Calculations on BaSb2O6 [P63/mcm] with DD-r2SCANH with spin-orbit coupling yield a smallest vertical gap relative to the band gap Eg, both from DD-r2SCANH of 0.42 eV. Calculations on HfTiN2Cl2 [P21/m] with DD-r2SCANH with spin-orbit coupling yield a smallest vertical gap relative to the band gap Eg, both from DD-r2SCANH of 0.41 eV.